Calculated properties

| compound | symmetry | case | method | remark | ΔEf [eV per atom] | measured |
|---|---|---|---|---|---|---|
| wurtzite AlP | - | - | DFT-PBE | - | -0.63 | AlP (cubic, F-43m): formation enthalpy -164.4 kJ/mol (298 K) |
| LiRu3Si2 | P6/mmm | - | SCAN | doubtful: it includes the strain energy of another functional's geometry | -0.09 | - |
| V2FeAu | P4/mmm, No. 123 | - | MACE-MPA-0 (machine-learned potential) | - | 0.03 | - |
| CoPdGeSi | Pmn2_1, No. 31 | - | DFT-PBE | - | -0.31 | - |
| In3As2Sb | P3m1 | - | PET-OMAD-S (machine-learned potential) | - | -0.14 | - |
| CdPtF6 | R-3m | - | DFT-PBEsol | - | -1.59 | - |
| Sc2Ge2Se5 | P-3m1, No. 164 | - | DFT-r2SCAN | doubtful: it includes the strain energy of another functional's geometry | -1.11 | - |
| Pt7NiGe4Si4 | Pm | - | DFT-PBE | - | -0.54 | - |
| MgCoO2 | P3m1, No. 156 | - | DFT-PBEsol | not the ground state | -1.65 | - |
| CoGe3 | P4_2/mnm, No. 136 | - | SevenNet-l3i5 (machine-learned potential) | - | -0.04 | - |
| NaFe6Ag4 | Fddd, No. 70 | - | DFT-PBE | - | 0.50 | - |
| NaLaSi4 | Pmmm, No. 47 | - | PET-OMat-S (machine-learned potential) | - | -0.23 | - |
| ScCu2GaO4 | C2/m, No. 12 | - | DFT (LDA) | doubtful: it includes the strain energy of another functional's geometry | -2.07 | - |
| PbCaTi2O6 | I-42m | - | DFT-PBEsol | - | -2.79 | - |
| BaCaHf2O6 | P4mm, No. 99 | ordered P4mm structure with 33% unlike-atom pairs | DFT (LDA) | - | -3.62 | - |
| MnZn3SeTe3 | Amm2, No. 38 | - | DFT-PBEsol | - | -0.33 | - |
| Rb3Ni2F7 | I4/mmm | - | PBE+U | - | -2.70 | - |
| Li2AgSn | Fm-3m, No. 225 | - | RPBE | - | -0.30 | - |
| NaLiCu2Se2 | P4mm | - | MS2 | doubtful: it includes the strain energy of another functional's geometry | -0.61 | - |
| TiGaCl6 | R3, No. 146 | - | rVV10 | - | -1.53 | - |
| InGaPAs | R3m, No. 160 | - | DFT-PBE | - | -0.30 | - |
| LaNi2Si | R-3m, No. 166 | - | SCAN | doubtful: it includes the strain energy of another functional's geometry | -0.67 | - |
| SiTeO4 | Cmmm, No. 65 | - | TPSS | doubtful: it includes the strain energy of another functional's geometry | -1.55 | - |
| Fe6ZnGa | P2/m, No. 10 | - | DFT-PBE | - | 0.01 | - |